First-principles data

Within HISS+SOC, CSe2 (carbon diselenide) (space group Cmce) (remark: doubtful: it includes the strain energy of another functional's geometry) is found to have a relative total energy (P42/mnm phase taken as zero) of -8.76 meV per atom.
Within r2SCAN+D3(BJ), carbon dioxide phase III is found to have a relative total energy (P42/mnm phase taken as zero) of -0.49 meV per atom.
HgTe (space group F-43m) was studied in PET-OMat-S+D3(BJ) (machine-learned potential), where its relative total energy (P42/mnm phase taken as zero) equals -50.20 meV per atom.
RhIn3 (space group Cmcm) was studied in DFT-HSE06 (remark: doubtful: it includes the strain energy of another functional's geometry), where its relative total energy (P42/mnm phase taken as zero) equals 52.79 meV per atom.
TaS2 (tantalum disulphide) (space group Pa-3) was studied in optB86b-vdW (remark: doubtful: it includes the strain energy of another functional's geometry), where its relative total energy (P42/mnm phase taken as zero) equals 245.9 meV per atom.